Task: estimate the MEAM (force field) result for CoCu (space group P6₃/mmc).
Answer: Voigt–Reuss–Hill shear modulus 62.59 GPa, Young's modulus (Voigt–Reuss–Hill average) 169.8 GPa, second-order elastic constant C11 296.1 GPa, second-order elastic constant C12 152.8 GPa, second-order elastic constant C13 147.9 GPa and second-order elastic constant C33 286.2 GPa

Task: estimate the PET-MAD-S 1.6 (machine-learned potential) result for TiV2C3 (space group Immm).
Answer: Voigt–Reuss–Hill shear modulus 165.9 GPa, Young's modulus (Voigt–Reuss–Hill average) 402.3 GPa, maximum zone-centre phonon frequency ω_max of the modelled cell 693.8 1/cm, formation energy referenced to the Fm3̄m phases of TiC and VC -1.488 meV/atom, Poisson's ratio (Hill) 0.212 and aggregate compressional wave velocity V_P 9.070 km s⁻¹

Task: estimate the MACE-MPA-0+D3(BJ) (machine-learned potential) result for BiSbSTe₂ (space group R3m).
Answer: Voigt–Reuss–Hill shear modulus 17.27 GPa, Young's modulus (Voigt–Reuss–Hill average) 45.19 GPa, second-order elastic constant C11 72.90 GPa, second-order elastic constant C12 32.61 GPa, second-order elastic constant C13 29.79 GPa and second-order elastic constant C33 41.30 GPa

Task: estimate the MACE-MPA-0 (machine-learned potential) result for MgCdZn3O5 (space group Cm).
Answer: Voigt–Reuss–Hill shear modulus 36.01 GPa, Young's modulus (Voigt–Reuss–Hill average) 97.62 GPa, maximum zone-centre phonon frequency ω_max of the modelled cell 535.2 1/cm and formation energy referenced to the Imm2 phases of Mg₂Zn₃O₅ and Cd₂Zn₃O₅ -0.467 meV/atom

Task: estimate the SevenNet-l3i5 (machine-learned potential) result for Mg₂ZnCd₃O₆ (space group Cm).
Answer: Voigt–Reuss–Hill shear modulus 30.16 GPa, Young's modulus (Voigt–Reuss–Hill average) 82.60 GPa, maximum zone-centre phonon frequency ω_max of the modelled cell 519.2 1/cm, formation energy referenced to the P31m phases of Mg₅ZnO₆ and ZnCd₅O₆ 3.894 meV/atom, Poisson's ratio (Hill) 0.369 and aggregate compressional wave velocity V_P 5.283 km s⁻¹

Q: What does MACE-MPA-0 (machine-learned potential) give for Zr₃C (space group P6₃22)?
A: The Voigt–Reuss–Hill shear modulus is 39.29 GPa, the Young's modulus (Voigt–Reuss–Hill average) is 105.5 GPa, the second-order elastic constant C11 is 160.2 GPa, the second-order elastic constant C12 is 88.13 GPa, the second-order elastic constant C13 is 77.96 GPa and the second-order elastic constant C33 is 202.2 GPa.

Q: What does EAM (force field) give for Mo₃Al (space group Immm)?
A: The Voigt–Reuss–Hill shear modulus is 78.29 GPa, the Young's modulus (Voigt–Reuss–Hill average) is 203.3 GPa, the Poisson's ratio (Hill) is 0.298, the aggregate compressional wave velocity V_P is 5.798 km s⁻¹, the polycrystalline transverse sound velocity is 3.108 km s⁻¹ and the elastic Debye temperature θ_D is 409.0 K.

Q: What does PET-OMat-S (machine-learned potential) give for PtNiGeSi (space group Pmn2₁)?
A: The Voigt–Reuss–Hill shear modulus is 52.84 GPa and the Young's modulus (Voigt–Reuss–Hill average) is 141.8 GPa.

Q: What does PET-MAD-S 1.6 (machine-learned potential) give for ordered Ga₀.₈₇₅Al₀.₁₂₅Sb₀.₃₇₅As₀.₆₂₅ (space group Pm)?
A: The Voigt–Reuss–Hill shear modulus is 36.65 GPa, the Young's modulus (Voigt–Reuss–Hill average) is 90.99 GPa and the maximum zone-centre phonon frequency ω_max of the modelled cell is 337.4 1/cm.

Task: estimate the EAM (force field) result for NiPtAl₁₄ (space group Cmmm).
Answer: Voigt–Reuss–Hill shear modulus 36.89 GPa, Young's modulus (Voigt–Reuss–Hill average) 95.22 GPa, maximum zone-centre phonon frequency ω_max of the modelled cell 325.1 1/cm and formation energy referenced to the C2/m phases of NiAl₇ and PtAl₇ 4.434 meV/atom

Q: What does Stillinger-Weber (force field) give for CdZn₂SSe₂ (space group Cm)?
A: The Voigt–Reuss–Hill shear modulus is 33.41 GPa, the Young's modulus (Voigt–Reuss–Hill average) is 86.48 GPa, the Poisson's ratio (Hill) is 0.294, the aggregate compressional wave velocity V_P is 4.726 km s⁻¹, the polycrystalline transverse sound velocity is 2.551 km s⁻¹ and the elastic Debye temperature θ_D is 296.6 K.

Task: estimate the PBE result for Zn₂SO (space group P4̄m2).
Answer: Voigt–Reuss–Hill shear modulus 35.49 GPa, Young's modulus (Voigt–Reuss–Hill average) 94.34 GPa, formation energy referenced to the F4̄3m phases of ZnO and ZnS 94.59 meV/atom, Poisson's ratio (Hill) 0.329, aggregate compressional wave velocity V_P 5.469 km s⁻¹ and polycrystalline transverse sound velocity 2.760 km s⁻¹